Calculated properties

Q: What does PBEsol at r²SCAN's lattice give for a vacancy of O next to interstitial H in monoclinic HfO2 [P21/c] (charge -1, at a 4-fold site of O, C1 symmetry)?
A: The smallest bond length r(H–Hf) at the defect centre is 1.994 Å.

Q: What does r²SCAN+rVV10 give for the reaction HF(g) → HF(surface, split or whole) on initially bare GaAs(110) surface at HF coverage of 0.7 nm⁻² (1.35 nm² surface cell) (remark: this method missed its lab check on metals)?
A: The mean differential reaction energy over the range from zero to this coverage is -0.96 eV.

Task: estimate the PBEsol (partly with r²SCAN force constants) + T-matrix and Boltzmann transport result for Ce on Al's site in α-Al2O3 [R-3c] (charge +1, no free-carrier scattering, 1e20 defects/cm³, averaged over directions) (remark: the same calculation in r2SCAN missed its lab check on dopants that give free carriers; the defect's scattering is probably a little low; may not be converged in the phonon mesh).
Answer: κ$_{ph}$ at 300 K for a 20 nm phonon-boundary scattering length 10.1 W/mK, κ$_{ph}$ at 300 K for a 100 nm phonon-boundary scattering length 14.9 W/mK and κ$_{ph}$ at 300 K for a 1000 nm phonon-boundary scattering length 20.2 W/mK

Q: What does RPBE//r²SCAN+rVV10 give for the reaction NH2* + H* → NH3(g) (recombinative desorption) at two neighbouring top atoms (B-NH2 and Ga-H) on H-passivated GaN(0001), except at the reaction site (H-covered to 0.75 monolayer, 1.05 nm² periodic surface cell) (remark: r2SCAN+rVV10 missed its lab check on barriers; the reference surface relaxed to a lower form)?
A: The activation energy barrier (E$_a$) is 1.26 eV, the backward barrier from the adsorbed products is 0.52 eV and the overall reaction barrier, maximum energy rise from any state to a subsequent state, including product desorption is 1.26 eV.

Q: What does PBEsol give for 2-atom iridium cluster on the (111) surface of rhodium (energetically preferred 3D or upright adsorption geometry)?
A: The shortest Ir-Ir distance in the cluster is 2.18 Å, the distance to the nearest surface Rh atom is 2.42 Å, the sum of the Bader charges of the cluster atoms is -0.08 e, the net Hirshfeld spin moment of the cluster is 0.5 μ_B and the adhesion energy relative to the free cluster frozen in its supported geometry (positive = bound) is 5.21 eV.

Task: estimate the r²SCAN+rVV10 result for antipolar orthorhombic Pbca Hf$_{0.5}$Zr$_{0.5}$O$_2$ with a strontium cation fraction of 9.38% and a compensating oxygen-vacancy concentration of 4.69% of O sites (no applied stress, one SQS realization with cell contents Zr$_{15}$Hf$_{14}$Sr$_3$O$_{61}$) (remark: not checked against measurements).
Answer: shortest pseudocubic lattice parameter 5.047 Å, second-longest pseudocubic lattice parameter 5.154 Å and longest pseudocubic lattice constant 5.279 Å

Task: estimate the r²SCAN + T-matrix and Boltzmann transport result for an As$_\text{Zn}$ center in wurtzite ZnO [P6$_3$mc, No. 186] (q = +3, n$_{def}$ = 1 × 10²⁰ cm⁻³, no scattering by free carriers) (remark: this method missed its lab check on dopants that give free carriers; the defect's scattering is probably a little low; the longest shear waves are probably too slow).
Answer: average inverse relaxation time for phonon-defect scattering at 0.5 THz 0.054 ns⁻¹ and average inverse relaxation time for phonon-defect scattering at 1 THz 0.78 ns⁻¹

Task: estimate the DLPNO-CCSD(T)/CBS//B3LYP-D4 plus ωB97M-V/SMD solvation result for the aqueous reaction H2O + H6O10Si6 (SMILES O[Si]12O[SiH]3O[SiH]4O[SiH](O3)O[SiH](O[SiH](O4)O1)O2) → H8O11Si6 (SMILES O[SiH]1O[SiH]2O[SiH](O1)O[SiH]1O[SiH](O2)O[Si](O)(O)O1) (1 M undissociated species in pure water, implicit solvent only) (remark: checked against only a few measurements).
Answer: ΔG of reaction (25 °C) 13.3 kJ mol⁻¹